Simulation summary

compound & space group & method & energy of mixing from CsIrS2 and RbIrS2 in the R3m structure [meV/atom] \\
\hline
Ir3Rb2CsS6 & Cm, monoclinic & LDA & 3.820 \\